DFT results

Calculations on Pd2Cd5Au (Cmmm) with hybrid DFT (HSE06) yield a V/N of 18.4 A^3/atom.

With DFT (PBEsol), we obtain for SrGa2O4 (P21/m) (on the lattice of SrIn2O4) (remark: without LO-TO splitting) a highest-frequency Γ mode without LO–TO splitting of 517 cm-1.

Calculations on Ca2P2O7 (C2/m) with DFT (PBEsol) (remark: without LO-TO splitting) yield a highest-frequency Γ mode without LO–TO splitting of 1079 cm-1.

With PET-OMAD-S (machine-learned potential), we obtain for Sc3Bi2Se (Immm) (lattice parameters set to Sc3Sb2Se values) a lowest zone-center optical phonon frequency (negative if imaginary) of 33.43 cm-1.

With DFT (PBEsol), we obtain for MnPtCoNi5 (P4/mmm) a V/N of 11.3 A^3/atom.

With DFT (PBEsol), we obtain for Cs2La2SSe3 (P3m1) an E_form of -1.82 eV atom⁻¹.

Calculations on SnSi7 (R3m) (-3% biaxial strain parallel to (0001), zero out-of-plane strain) with hybrid DFT (HSE06) yield a calculated band gap of 0.00 eV.

With PBEsol+D3(BJ), we obtain for Ba2MgIn3 (Cm) a density of states N(E) averaged over approximately EF ± 0.2 eV of 0.560 states/eV per atom.

With hybrid DFT (HSE06), we obtain for Heusler LiAg2In a density of states N(E) averaged over approximately EF ± 0.2 eV of 0.247 states/eV per atom and a mean carrier speed at the Fermi energy of 14.17 10⁵ m/s.

Calculations on K2MgSiS4 (I-42m) with DFT (r2SCAN) yield an E_form of -1.38 eV atom⁻¹.

With r2SCAN+rVV10, we obtain for PtNi (R-3m) ((11-20) in-plane biaxial strain of +1%) a V/N of 13.4 A^3/atom.

Calculations on Mg2Cd3S5 (R3m) with MN15 yield a calculated minimum direct energy gap of 4.025 eV.

Calculations on InAlTe3 (P2_1/m) (shear strain of +2.4% between the [010] and [001] directions) with MACE-MPA-0+D3(BJ) (machine-learned potential) (remark: without LO-TO splitting) yield a highest-frequency Γ mode without LO–TO splitting of 354 cm-1.

With DFT (r2SCAN), we obtain for Cs2RbTlCl4 (I4/mmm) (-1% uniaxial strain parallel to [001]) (remark: without LO-TO splitting) a highest-frequency Γ mode without LO–TO splitting of 147 cm-1.

Calculations on LuCuSi (P63/mmc) with HSE12s+SOC yield a density of states N(E) averaged over approximately EF ± 0.2 eV of 0.208 states/eV per atom.

With DFT (PBEsol), we obtain for HfMnCuRh (F-43m) a lowest zone-center optical phonon frequency (negative if imaginary) of 120.5 cm-1.